Calculated properties

MoRu₃ [Pmm2]
functional: LDA (VWN)
D(E) averaged from about 0.2 eV below to about 0.2 eV above E_F: 0.918 states/eV per atom
avg. Fermi velocity v_F: 4.532 10⁵ m/s

MgTaAg6 [P4/mmm]
functional: r2SCAN
D(E) averaged from about 0.2 eV below to about 0.2 eV above E_F: 0.604 states/eV per atom

SbBTe [R3̄m]
functional: r2SCAN
D(E) averaged from about 0.2 eV below to about 0.2 eV above E_F: 0.389 states/eV per atom

GeSi6C3 [R3m]
functional: rev-vdW-DF2
remark: doubtful: the cells may differ in a second way, such as a distortion that only some of them made, so their differences needn't come from the stated change
D(E) averaged from about 0.2 eV below to about 0.2 eV above E_F: 0.291 states/eV per atom

Nb6MoRu [I4/mmm], +3.6% shear strain between [110] and [001]
functional: r2SCAN+rVV10
D(E) averaged from about 0.2 eV below to about 0.2 eV above E_F: 0.627 states/eV per atom

SrWNiAs2 [I-4m2]
functional: HISS
D(E) averaged from about 0.2 eV below to about 0.2 eV above E_F: 0.549 states/eV per atom

MgPtNiIn [F4̄3m], +2% uniaxial strain along [111]
functional: PBEsol+SOC
D(E) averaged from about 0.2 eV below to about 0.2 eV above E_F: 0.521 states/eV per atom
avg. Fermi velocity v_F: 6.437 10⁵ m/s

Mg4PdRh [Cmmm]
functional: LDA
D(E) averaged from about 0.2 eV below to about 0.2 eV above E_F: 0.411 states/eV per atom

TaIr₃ [I4/mmm]
functional: LDA
D(E) averaged from about 0.2 eV below to about 0.2 eV above E_F: 0.551 states/eV per atom

MnCo₂ [Fd3̄m], on the lattice of TiCo2
functional: WC
D(E) averaged from about 0.2 eV below to about 0.2 eV above E_F: 1.127 states/eV per atom
spin polarization around the Fermi energy: -54.58 %
maximum local spin moment: 3.288 μ_B

Al4NAs3 [Amm2], at 4 GPa
functional: r2SCAN
D(E) averaged from about 0.2 eV below to about 0.2 eV above E_F: 0.079 states/eV per atom

Mg3Y4Ag [P4/mmm], on the lattice of Mg3La4Ag
functional: SCAN
D(E) averaged from about 0.2 eV below to about 0.2 eV above E_F: 0.983 states/eV per atom